Calculated properties

* Sn2GeSiO8 (Cmm2, no. 35): SevenNet-0 (machine-learned potential) bulk modulus 193 GPa
* Sc2GaN3 (P-3m1): DFT (PBE) bulk modulus 200 GPa
* Zr4HfC2N3 (R-3m, no. 166): PET-OMat-S (machine-learned potential) bulk modulus 230 GPa
* strontium zirconium vanadium oxide (Sr2ZrVO6) (P4/mmm, no. 123): PET-OMat-S (machine-learned potential) bulk modulus 155 GPa
* intermetallic Au5Cu3Sn8 (C2/m, no. 12): DFT (PBE) bulk modulus 75 GPa
* intermetallic Li3In (Fm-3m, no. 225): PBE+D3 bulk modulus 25 GPa
* Au (Fm-3m, no. 225): LAK bulk modulus 100 GPa; vs lab value: bulk modulus = 173 GPa (fcc, 293 K, adiabatic, from elastic moduli)
* alpha-MnS (Fm-3m): r2SCAN meta-GGA (remark: not the ground state) bulk modulus 77 GPa; vs lab value: bulk modulus = 81 GPa (alabandite, isothermal, static compression)
* Al2PAs (Cm): PET-OMat-S (machine-learned potential) bulk modulus 74 GPa
* MoGeSi (I4mm, no. 107): r2SCAN meta-GGA bulk modulus 195 GPa
* iron boride (Fe3B) (Cmcm, no. 63): PET-OMat-S (machine-learned potential) bulk modulus 167 GPa
* ScGaO3 (R32), R32 order with 12% unlike pairs: MACE-MPA-0 (machine-learned potential) bulk modulus 180 GPa